| compound | space group | system | functional | average Be–As bond length (3 bonds of the defect Be, 64-site supercell, single k-point) [Å] |
|---|---|---|---|---|
| CuAu-I ordered InGaAs2 | P-4m2 | Be on Ga's site next to a vacancy of As, In and Ga in alternate (001) planes (the real alloy is mostly random), charge +2, Cs symmetry | HSE06 at r²SCAN's lattice | 2.229 |